r²SCAN+SOC run on Ga2Al5P4As3 [R3m], on the lattice of Ga2Al5P4Sb3 finished: computed smallest direct gap = 1.133 eV
DD-r²SCANH+SOC run on SrGaAlTe4 [P4/nbm, tetragonal] finished: computed smallest direct gap = 1.758 eV
HSE06 run on Al3PAs2 [Imm2, orthorhombic] finished: computed smallest direct gap = 2.301 eV
PBEsol run on SrCaSi [F-43m, cubic] finished: computed smallest direct gap = 0.353 eV
HSE06 run on ordered Ba0.5Ca0.5WO4 [I-4m2, tetragonal] finished: computed smallest direct gap = 6.178 eV
WC run on ordered RbCl0.25Br0.75 [Pm-3m, cubic], uniaxially strained by +2.4% along [110] finished: computed smallest direct gap = 4.281 eV
HSE03+SOC run on ordered Cd0.6Mg0.4S [I-4m2, tetragonal] finished: computed smallest direct gap = 2.656 eV
r²SCANh run on Al2BAs3 [I-4m2, tetragonal] finished: computed smallest direct gap = 1.675 eV
r²SCANh run on SrBi2ZrO6 [R3, rhombohedral], at a pressure of 4 GPa finished: computed smallest direct gap = 4.186 eV
LDA run on ordered Mg0.4Zn0.6O [I4/mmm, tetragonal] finished: computed smallest direct gap = 2.803 eV; vs observed: Mg0.4Zn0.6O (alloy, wurtzite, P63mc): optical gap = 4.35 eV (film, 298 K, direct-gap plot, excitonic edge, barrier layer, optical transmittance)
HSE06 run on CuGa3As2Te2 [P-4m2, tetragonal], biaxial ε_∥ = +0.5%, (110) plane finished: computed smallest direct gap = 0.902 eV
r²SCAN+SOC run on CdBe7S5Se3 [P3m1, trigonal] finished: computed smallest direct gap = 2.335 eV